Calculated properties

NbNi2 [I4/mmm, No. 139] / PET-OMat-S (machine-learned potential) / bulk modulus: 192 GPa
PdNi6Ge4 [P3m1] / PBEsol / calculated band gap: 0.00 eV